Calculated properties

crystal; space group; case; functional; remark; result
CaLaFe₄Ge₄; P4/mmm, #123; -; SevenNet-0 (machine-learned potential); -; "VRH shear modulus G 22.73 GPa; Hill-averaged Young's modulus 58.75 GPa; C11 96.47 GPa; C12 49.84 GPa; C13 36.45 GPa; C33 41.59 GPa"
Ca₈Li₆AlCd; Cmmm, #65; -; SevenNet-l3i5 (machine-learned potential); -; V/N 29.8 Å³/atom
beta-NaFeO2-type magnesium silicon nitride; -; [001] axis strained uniaxially by +0.8%; HSE06; -; V/N 10.6 Å³/atom
SnGe₅; Cm, #8; -; r²SCAN; doubtful: the cell may not be fully relaxed; "a-axis length 15.34 Å; lattice constant b 4.104 Å; c-axis lattice parameter 9.826 Å; mass per unit volume 5.381 g cm⁻³; average nearest-neighbour interatomic distance 2.489 Å; minimum distance from Ge to its nearest neighbors 2.435 Å"